DFT results

reaction Zn(Me-amd)* → Zn* + Me-amd* on Ni(111), Me-amd: N,N'-dimethylacetamidinate; rev-vdW-DF2; Zn-N distance in the transition state (breaking bond) 2.45 Å; magnitude of the transition state's imaginary frequency (rigid slab) 68 cm-1; net Bader charge on the adsorbate in the transition state -0.32 e; zero-point correction to the forward barrier -0.05 eV
breaking of the N–O bond of surface-bound NO, giving N* and O*, on Mo(110) predosed to 10.7 O per nm², slab cell with a surface area of 1.12 nm²; RPBE//rev-vdW-DF2 (remark: not checked against measurements; the layer rearranges into a higher form than its reference, and a lower one may exist; the layer has a lower arrangement that the search missed); reaction energy (each species adsorbed separately) -2.97 eV
InAs (F-43m, #216), Ge_As at the (111) intrinsic stacking fault, net charge -1, measured from its energy in the bulk on whichever side of the polar fault is lower in energy; PBEsol on rescaled r²SCAN geometries (VASP) (remark: not checked against measurements; uncertain by about 0.005 eV from the potential step across the fault); site energy (0.4 Å from the fault's middle towards the anion face, in hexagonal stacking) 0.031 eV; site energy (3.1 Å from the fault's middle towards the cation face, in hexagonal stacking) 0.036 eV; site energy (4.0 Å from the fault's middle towards the anion face, in cubic stacking) 0.010 eV
ZrCp(NMe2)3 adsorbed on bare α-quartz SiO2(0001), closed by siloxane bridges, coverage 0.70 per nm², intact; RPBE-D3//r²SCAN+rVV10 (remark: not checked against measurements); adsorption energy (negative if bound) -0.70 eV
interstitial F at the coincidence interface of tetragonal WSi2(110) with Ti-terminated TiN(111), most stable interstitial site, one solute atom per 0.71 nm², matched at 4:9 surface cells, rotated by 0.2°, TiN strained by 1.2% and 0.4%; DFT (r2SCAN) (remark: not checked against measurements; an idealized interface, with no sites tried inside the TiN); segregation energy from an interstitial site in bulk WSi2 (negative if bound) -4.61 eV
the gas-phase reaction Si(NEt2)4 → Si(NEt2)3 + NEt2; ωB97M(2)//PBE0-D3(BJ) (remark: not checked against measurements); bond dissociation enthalpy at 298 K 418.2 kJ/mol
gas-phase reaction Si(OCH3)3(CH2CH2CH3) + cyclo[NHSiH2NHSiH2] → Si(OCH3)2(CH2CH2CH3)(cyclo[NSiH2NHSiH2]) + CH3OH, second reactant: a molecular model of a silazane ring of two Si; surface modeled: silicon nitride; PBE0-D3(BJ)//ωB97X-D3(BJ) (remark: not checked against measurements; a structure keeps a stray imaginary mode); reaction enthalpy at 298 K 8.8 kJ/mol
TiSi (Pnma), interstitial B, most stable site, B next to 2 Si and 4 Ti, B taken from α-rhombohedral B; r²SCAN+rVV10 on rescaled r²SCAN geometries (remark: not checked against measurements); solution energy (without zero-point energy) 1.41 eV
gaseous silylene (SiH2), Si atom (bonded to 2 H), one molecule in free space; r²SCAN ΔSCF on r²SCAN+rVV10 geometries; core-level Si 2p3/2 binding energy (from the vacuum level, calibrated to one measured line) 108.28 eV; core-level Si 2p3/2 binding-energy shift (relative to Si bonded to 4 H in gaseous SiH4) 1.19 eV; initial-state part of the Si 2p3/2 shift (relative to Si bonded to 4 H in gaseous SiH4) 0.78 eV; final-state (screening) part of the Si 2p3/2 shift (relative to Si bonded to 4 H in gaseous SiH4) 0.41 eV
diamond cubic Si, N interstitial, μ_tot(q = 0) = 1 μB, μ_tot(q = -1) = 0 μB, q = -1 in a metastable atomic configuration; HISS (remark: such barriers missed their lab check, and real ones can be far lower); classical capture barrier from the configuration-coordinate curves (electron capture at charge 0) 0.03 eV; Marcus capture barrier (electron capture at charge 0) 0.03 eV; Marcus capture barrier (hole capture at charge -1) 1.43 eV
[IrCl2(H2O)4]⁺ in aqueous solution, oct., spin mult. 1; B3LYP-D4/C-PCM with no outer waters; O-H bond length of the most positive H 0.975 Å; zero-point energy 280.0 kJ/mol; coordination number of Ir 6
4H-SiC (P63mc, #186), Ir interstitial, μ_tot(q = +2) = 1 μB, μ_tot(q = +1) = 0 μB, q = +1 in a metastable atomic configuration; HISS (remark: one charge is never the lowest (negative U)); mass-weighted displacement ΔQ between the charge states (+2/+1) 3.16 amu^½ Å; largest displacement of an atom between the charge states (+2/+1) 0.18 Å
reaction Ir(EtCp)(chd)(g) + 26 H2O(g) → Ir(s) + 13 CO2(g) + 69/2 H2(g), chd: 1,3-cyclohexadiene; CCSD(T) with measured sublimation enthalpies; reaction enthalpy at 298 K 11.09 eV
LiRhSn4 (I4/mcm), r2SCAN structure; HSE06 + Boltzmann transport with a constant mean free path (remark: not checked against measurements); transverse orbital magnetoresistance Δρ/ρ (averaged over three axes, with field times mean free path at 100 T nm) 5.0 %; transverse orbital magnetoresistance Δρ/ρ (averaged over three axes, with field times mean free path at 1000 T nm) 130 %; longitudinal orbital magnetoresistance Δρ/ρ (averaged over three axes, with field times mean free path at 100 T nm) 2.7 %; longitudinal orbital magnetoresistance Δρ/ρ (averaged over three axes, with field times mean free path at 1000 T nm) 30 %
hexagonal ReB2, monocrystalline with (10-10) top facet, current flow along [-12-10], zero surface specularity; r²SCAN + a Boltzmann size-effect model (remark: not checked against measurements; its bulk resistivity comes from a calculation that missed its lab check); square-wire resistivity at 295 K (5 nm wide) 44.1 μΩ cm; square-wire resistivity at 295 K (10 nm wide) 28.3 μΩ cm; square-wire resistivity at 295 K (20 nm wide) 20.2 μΩ cm
Si(OH)2F–OSi(OH)3 + H2O (aqueous Si–O cleavage assisted by NH3, SiO2 cluster model), 3 additional explicit water molecules, 1 M etchant, associative mechanism; r²SCAN-D4/SMD//B3LYP-D4 (remark: this method missed its lab check); Gibbs energy of the product complex relative to the separated reactants (25 °C) 2.1 kJ/mol
reaction in which peracetic acid oxidizes the Ge–Si bond of the SiGe model cluster Ge(OH)2F–SiH3 in water, 3 extra explicit H2O, [etchant] = 1 M, multistep oxidation pathway; ωB97M-V/C-PCM//B3LYP-D4 (remark: this method missed its lab check; the change with temperature is unreliable; a lower path may exist; ωB97M-V's barriers for Ge and SiGe are far above those from measured etch rates); log10 of the Eyring rate per bond in s⁻¹ (80 °C, 1 mol/L of etchant) -0.3
amorphous InGaZnO4 with a low mass density of 5.24 g cm⁻³, H atom (neighbours Ga at 1.65 Å (which has 4 O), Zn at 1.75 Å (3 O); nearest O at 2.80 and 2.82 Å) at an O vacancy holding one H (charge 0; as H on metal; the missing O was bonded to 1 In, 1 Ga and 1 Zn; nearest metals Ga at 1.7 Å, Zn at 1.9 Å, Zn at 2.9 Å, In at 3.1 Å and In at 3.6 Å); HSE06 on r²SCAN geometries (remark: a learned potential made the glass; it may ionize in a larger cell); net s spin on the atom (in its PAW sphere) 0.002 electrons
hydrogen interstitial close to the amorphous ZrO2/amorphous SiO2 interface, 4.6 Å from interface 1 in a-ZrO2, bonded to 1 O for q = +1 and to 3 Zr for q = -1, EF at the VBM of a-ZrO2, relative to H2 molecules; DFT (r2SCAN) (remark: one site in one model; the H stays a proton, with its electrons on the stack's own atoms; not checked against measurements); formation energy (charge 0) 2.30 eV
adsorbed HfCl4 on a hydroxylated monoclinic ZrO2(-111) slab with 2.3 terminal OH, 2.3 bridging OH and 2.3 H2O per square nanometre, intact molecule, surface coverage 0.75 nm^-2; r²SCAN+rVV10 (remark: a bond of the surface opens); shortest bond from adsorbate Cl to surface Zr 2.72 Å; shortest bond from adsorbate Hf to surface O 2.11 Å; shortest hydrogen bond (O-H···Cl, from the surface's H to the acceptor) 2.11 Å; largest change in Hf-Cl bond length on adsorption 0.215 Å
polar orthorhombic (Pca21) HfO2 with Zr on 50% of the cation sites, with the dopants filling adjacent cation planes in turn, normal to the polar phase's c axis, stress-free, Hf16Zr16O64 cell, single domain, axis 1 the long one and 3 along the polarization as counted from fluorite; DFT (LDA) (remark: not checked against measurements); elastic constant C44 92 GPa; elastic constant C55 98 GPa; elastic constant C66 138 GPa
polar orthorhombic (Pca21) Hf0.5Zr0.5O2 with Ga on 3.12% of the cation sites, Sc on 3.12% of the cation sites and compensating vacancies on 1.56% of the O sites, stress-free, one quasi-random Hf15Zr15GaScO63 cell, uniform polarization reversal with the polar and spacer layers swapping roles; r²SCAN+rVV10 (remark: not checked against measurements; the band's highest image may be no saddle; another path to the same state is lower); switching barrier 101.4 meV per formula unit
amorphous In-Ga-Zn-O (In:Ga:Zn = 2:2:1), O atom (bonded to 3 In and 1 Ga at 1.95 to 2.48 Å), pristine, quenched model 7; DFT (r2SCAN) (remark: such values missed their lab check; a learned potential made the glass); quadrupole coupling C_Q of ¹⁷O 3.45 MHz; field-gradient asymmetry η 0.53
ZrO2 in the tetragonal P42/nmc structure with Al replacing 6.25% of the cations, charge-balanced by vacancies on 1.56% of the O sites, zero pressure, one Zr30Al2O63 SQS; DFT (PBEsol) (remark: not checked against measurements); mean optical permittivity 5.43
o-Hf0.5Zr0.5O2(100) on a-SiO2, O atom (bonded to 2 Hf at 2.11 to 2.27 Å and 2 Zr at 2.15 to 2.22 Å; 2.5 Å from the defect's centre; 5.0 Å into the orthorhombic Hf0.5Zr0.5O2 from the interface) at an O vacancy (charge 0; 5.7 Å into the orthorhombic Hf0.5Zr0.5O2 from the interface) in a stack; HSE06 ΔSCF (remark: atoms' shifts narrowly missed their lab check; one small model of the interface; the alloy is an ordered stand-in); core-level O 1s binding-energy shift (relative to the mean line inside the orthorhombic Hf0.5Zr0.5O2 without the defect) 0.13 eV
aqueous [Au(C3H4N2)(OH)(H2O)2]²⁺, square planar, singlet, ligand bound by 1 ring N, protonated at ring N; ligand, in any protonation state: imidazole; ωB97M-V/SMD//B3LYP-D4 with 12 explicit outer waters; total intrinsic atomic orbital charge on the outer waters 0.58 e
the product complex of the gas-phase protolysis InF3 + HCl → InClF2 + HF, singlet; ωB97X-D3(BJ); H-F distance (bond that the reaction forms) 0.98 Å; H-F Mayer bond order (bond that the reaction forms) 0.79
cyclo[C(O)CCHCHCCHCHCH2] adsorbed on Rh(211); RPBE//rev-vdW-DF2 (remark: the same calculation in rev-vdW-DF2 missed its lab check); formation energy (against H2O(g), CH4(g) and H2(g)) 11.68 eV
gas-phase ion-pair formation e⁻ + ZnMe2(NH3) → ZnMe(NH3)⁺ + CH3⁻ + e⁻; PBE0-D3(BJ)//ωB97X-D3(BJ) (remark: not checked against measurements); thermochemical threshold energy at 0 K 8.12 eV
the gas-phase reaction GeH3(tBu) → GeH3 + tBu; a collision-limit estimate on ωB97M(2)//PBE0-D3(BJ) (remark: not checked against measurements); log10 of an upper bound on the high-pressure rate constant in s⁻¹ (200 °C) -13.4; log10 of an upper bound on the high-pressure rate constant in s⁻¹ (300 °C) -7.7; log10 of an upper bound on the high-pressure rate constant in s⁻¹ (400 °C) -3.7
Nb3Au2 (I4/mmm, #139); r²SCAN + Boltzmann transport with electron-phonon scattering (remark: this method missed its lab check on Hall coefficients for a constant mean free path); ordinary weak-field Hall coefficient at 295 K (negative if electron-like) (field along a) 5.42 ×10⁻¹⁰ m³/C; ordinary weak-field Hall coefficient at 295 K (negative if electron-like) (field along c) 2.01 ×10⁻¹⁰ m³/C; ordinary weak-field Hall coefficient at 295 K (negative if electron-like) (averaged over directions) 4.29 ×10⁻¹⁰ m³/C; phonon-limited Hall mobility at 295 K (from the means over directions) 15 cm²/(V s)
gaseous NbO(OMe)2⁻, anion of: dimethoxooxoniobium; ωB97M-V//ωB97X-D3(BJ); ground-state spin multiplicity 1